Simulation summary

bare Ru(0001) surface, surface Ru atom (bonded to H and 9 Ru, and to C of the adsorbate; 0.1 Å above the adsorbate-free surface's top heavy atom; one of 4 alike) beside reacted HfCp2Me2 (split into C11H13Hf (on Ru) and CH3 (on Ru)), adsorption density 0.99 nm⁻²
functional: RPBE ΔSCF on r2SCAN+rVV10 geometries
remark: its lab check passed, but had no case like this; other products may be lower
core-level Ru 3d5/2 binding energy (from the Fermi level, calibrated to one measured line): 279.73 eV
core-level Ru 3d5/2 binding-energy shift (relative to the substrate's own line): -0.27 eV

bare RuAl(110), surface Ru atom (bonded to H, 6 Al and 4 Ru, and to C of the adsorbate; 0.1 Å above the adsorbate-free surface's top heavy atom) beside intact adsorbed pyridine, coverage 1.00 per nm²
functional: RPBE ΔSCF on r2SCAN+rVV10 geometries
remark: its lab check passed, but had no case like this; its calibration, in a metal, may not carry over
core-level Ru 3d5/2 binding energy (from the Fermi level, calibrated to one measured line): 278.81 eV